formula	space group	system	functional	remark	result	measured
TaVWRu	P4mm, No. 99	-	WC	-	density of states within about 0.2 eV of the Fermi energy 0.528 states/eV per atom; mean carrier speed at the Fermi energy 3.265 10⁵ m/s	-
HfIn6	Fm-3m, No. 225	-	MACE-MPA-0 (machine-learned potential)	-	volume per atom 25 A^3/atom	-
MgGa2Se4	I-42m	-	DFT-PBEsol	-	ΔHf -0.7 eV atom⁻¹	-
MoSiSb	P4/nmm	-	DFT-PBEsol	without LO-TO splitting	highest phonon wavenumber at q = 0 (without LO–TO splitting) 383 cm⁻¹	-
KBrCl2	R-3m, No. 166	-	DFT-r2SCAN	-	ΔHf -1.2 eV atom⁻¹	-
Li3Zn	P4/mmm	-	DFT-r2SCAN	-	density of states within about 0.2 eV of the Fermi energy 0.403 states/eV per atom; intraband plasma frequency ωp (isotropic average) 6.993 eV; Drude plasma frequency for light polarized in the basal plane 7.308 eV; bare c-axis plasma frequency ωp,c 6.318 eV; directionally averaged resistivity–mean free path product 9.651 10⁻¹⁶ Ω m²; product of resistivity and electron mean free path in the ab plane 9.031 10⁻¹⁶ Ω m²	-
Mn2AlGe	I4mm	-	DFT-HSE06	-	volume per atom 13 A^3/atom	-
ZrTaAl4	F-43m, No. 216	-	DFT-PBEsol	-	bulk modulus B0 137 GPa	-
CdMg3S4	R-3m, No. 166	-	DFT-PBEsol	-	low-frequency dielectric constant 18	-
CdS	R3m	-	DFT-PBEsol	doubtful	low-frequency dielectric constant 10	CdS (P63mc): static permittivity = 9.53 (compressional-mode transducer orientation)
ScBiAs2Se4Te2	Cm, No. 8	-	PET-OMAD-S+D3(BJ) (machine-learned potential)	-	bulk modulus B0 48 GPa	-
NaInSnF6	P312, No. 149	-	DFT-r2SCAN	-	low-frequency dielectric constant 9	-
AgNiP	I4/mmm	-	DFT-r2SCAN	-	density of states within about 0.2 eV of the Fermi energy 0.600 states/eV per atom; intraband plasma frequency ωp (isotropic average) 3.578 eV; Drude plasma frequency for light polarized in the basal plane 4.162 eV; bare c-axis plasma frequency ωp,c 1.941 eV; directionally averaged resistivity–mean free path product 14.76 10⁻¹⁶ Ω m²; product of resistivity and electron mean free path in the ab plane 11.29 10⁻¹⁶ Ω m²	-
W2Te3Se	Cm, No. 8	-	r2SCAN+rVV10	doubtful	harmonic average of the effective mass of holes over crystal directions 1.167 m_e	-
YNiGe	P4/nmm, No. 129	-	MACE-MPA-0 (machine-learned potential)	-	frequency of the lowest Γ-point optical mode (negative values denote imaginary frequencies) 80.59 cm⁻¹	-
La2Mn2O3S2	I4/mmm, No. 139	-	optB86b-vdW	doubtful: it includes the strain energy of another functional's geometry	ΔHf -2.4 eV atom⁻¹	-
Ta3Pt	Pm-3n, No. 223	-	MACE-MPA-0 (machine-learned potential)	-	volume per atom 17 A^3/atom	-
BaSrPtGa	R3m	at 2 GPa	HSE03	-	computed band-gap energy 0.0 eV	-
Ga3PSb2	P3m1, No. 156	+4.5% shear strain between [0001] and [11-20]	DFT-r2SCAN	-	frequency of the lowest Γ-point optical mode (negative values denote imaginary frequencies) 43.32 cm⁻¹	-
Mg2STe	R3m, No. 160	-	BEEF-vdW	-	volume per atom 29 A^3/atom	-
ScIr2CuB2	Cmmm, No. 65	-	DFT-PBEsol	-	bulk modulus B0 223 GPa	-
Sr6Ca2N4Se	R3m, No. 160	+1.6% biaxial strain in the (0001) plane	DFT-HSE06	without LO-TO splitting	highest phonon wavenumber at q = 0 (without LO–TO splitting) 430 cm⁻¹	-
Ba2CdO3	Immm, No. 71	-	DFT-r2SCAN	-	computed lowest direct band-gap energy E_dir 2.361 eV	-
ScNbO4	C2/m, No. 12	-	DFT-r2SCAN	-	frequency of the lowest Γ-point optical mode (negative values denote imaginary frequencies) 83.68 cm⁻¹	-
MoP2	Cmc21, No. 36	+4.5% shear strain between [001] and [010]	DFT-PBEsol	-	density of states within about 0.2 eV of the Fermi energy 0.170 states/eV per atom; intraband plasma frequency ωp (isotropic average) 2.076 eV; directionally averaged resistivity–mean free path product 45.98 10⁻¹⁶ Ω m²; E_strain 14.39 meV per atom; shearing stress 7.100 GPa	-
chalcopyrite-type CuPN2	-	+0.75% uniaxial strain along [110]	DFT-r2SCAN	-	E_strain 0.370 meV per atom; uniaxial tensile stress (negative in compression) 1.975 GPa	-
Ti2PdSb3	P-4m2	-	r2SCAN+SOC	-	volume per atom 20 A^3/atom	-
Co2NiAl3	C2/m, No. 12	-	DFT (LDA)	-	density of states within about 0.2 eV of the Fermi energy 0.464 states/eV per atom	-
CuAuIn4	P4/mmm, No. 123	-	PET-OMat-S (machine-learned potential)	-	frequency of the lowest Γ-point optical mode (negative values denote imaginary frequencies) 60.93 cm⁻¹	-
MnFe2	Cmcm, No. 63	-	DFT-PBEsol	-	density of states within about 0.2 eV of the Fermi energy 1.160 states/eV per atom; G_VRH 196.2 GPa; polycrystalline Young's modulus (Hill) 489.6 GPa; Poisson's ratio νH in the Hill approximation 0.247; polycrystalline longitudinal sound velocity 7.944 km s⁻¹; transverse sound velocity vt of the polycrystalline aggregate 4.603 km s⁻¹	-
Hg2Cu3S5	R3m	-	PET-OMat-S (machine-learned potential)	-	single-crystal elastic constant C44 11.65 GPa; Poisson's ratio νH in the Hill approximation 0.402; polycrystalline longitudinal sound velocity 3.760 km s⁻¹; transverse sound velocity vt of the polycrystalline aggregate 1.524 km s⁻¹; Debye temperature from elastic constants 186.9 K	-
PtCu3	Cmmm, No. 65	-	DFT-r2SCAN	-	transverse sound velocity vt of the polycrystalline aggregate 2.249 km s⁻¹; Debye temperature from elastic constants 323.0 K	-